With r2SCAN+rVV10, we obtain for Na2SiS3 (Cc, monoclinic) a bulk modulus of 32 GPa.
With HSE06, we obtain for lutetium copper gold chloride (LuCuAu2Cl6) (P-1, triclinic) a theoretical least direct gap of 3.62 eV.
With r2SCAN+rVV10, we obtain for tungsten molybdenum telluride (WMoTe4) (Pmn2_1, orthorhombic) an energy of formation of -0.20 eV/atom.
Calculations on yttrium zirconium fluoride (YZrF7) (Imma, orthorhombic) with PBE yield a theoretical band gap of 5.87 eV.
With r²SCAN, we obtain for Gd2Re3Ru (P63/mmc) an energy of formation of -0.17 eV/atom.
With DD-r2SCANH with spin-orbit coupling, we obtain for Na2PtH4 (I4/mmm) an excess of the least direct gap over the band gap by DD-r2SCANH of 0.01 eV.
Calculations on the Mn-Os compound Mn3Os (Immm, orthorhombic) with r²SCAN yield a net moment of 0.00 μB/atom.
Calculations on gadolinium scandium tungsten oxide (GdScWO6) (P321, trigonal) with r2SCAN+U yield a density of 6.97 g/cm³ and an energy above competing phases of -5 meV/atom.
With r²SCAN, we obtain for Fe4Co3Al (R-3m) a volume of 11.5 Å³/atom.
Calculations on NaLi2TaO4 (Pmn21) with HSE06 yield a theoretical band gap of 6.34 eV.
With r²SCAN, we obtain for molybdenum iron silicide (MoFe3Si6) (P-4c2, tetragonal) a net moment of 0.20 μB/atom.
Calculations on tetragonal SrCuO2 with HSE06 yield an energy of formation of -1.77 eV/atom.
With r²SCAN, we obtain for Cr4Se3S (P2) a density of 5.29 g/cm³, an energy above competing phases of 46 meV/atom and a cohesive energy of 3.78 eV/atom.
Calculations on manganese nickel nitride (MnNi3N) (P4/mmm, tetragonal) with r²SCAN yield a largest atomic moment of 3.08 μB, a magnetisation of 1.11 T, a size of the spin polarisation at Fermi level of 49 % and a lead of parallel spins over the best other order of 61 meV per magnetic atom.
With r²SCAN, we obtain for the Ce-Al-Sn compound Ce2Al3Sn3 (Pmmm, orthorhombic) a volume of 23.4 Å³/atom.
Calculations on Mg4NiO5 (I4/m) with r2SCAN+U yield a bulk modulus of 174 GPa.
Calculations on strontium manganese tin oxide (Sr4MnSnO8) (P4/mmm, tetragonal) with r2SCAN+U yield a net moment of 0.00 μB/atom.
Calculations on BeGa3AsTe4 (P1, triclinic) with HSE06 yield a theoretical band gap of 1.86 eV.
Calculations on calcium cobalt technetium oxide (Ca2CoTcO5) (Pnma, orthorhombic) with r²SCAN yield a volume of 12.6 Å³/atom.
Experimentally, Lu2O3 (Ia-3) has a density of 9.41 g/cm³ (cubic, 298 K). Calculations on bixbyite Lu2O3 with r²SCAN yield a density of 9.51 g/cm³, an energy above competing phases of -601 meV/atom and a cohesive energy of 7.30 eV/atom.
With DD-r2SCANH with spin-orbit coupling, we obtain for cesium lithium sulfide (CsLiS) (P2_13, cubic) an excess of the least direct gap over the band gap by DD-r2SCANH of 0.05 eV.
With HSE06, we obtain for LaAuO2 (R-3m) a theoretical least direct gap of 3.84 eV, a density of 7.90 g/cm³ and an energy above competing phases of 25 meV/atom.
With r²SCAN, we obtain for the Ta-Mn-Al compound TaMn3Al2 (I4/mmm, tetragonal) a net moment of 1.38 μB/atom.
In experiments on KAgSe (P4/nmm), the density is 4.84 g/cm³ (PbFCl type, X-ray density, X-ray diffraction). Calculations on potassium silver selenide (KAgSe) (P4/nmm, tetragonal) with r²SCAN yield a density of 4.80 g/cm³, an energy above competing phases of 19 meV/atom and a cohesive energy of 2.89 eV/atom.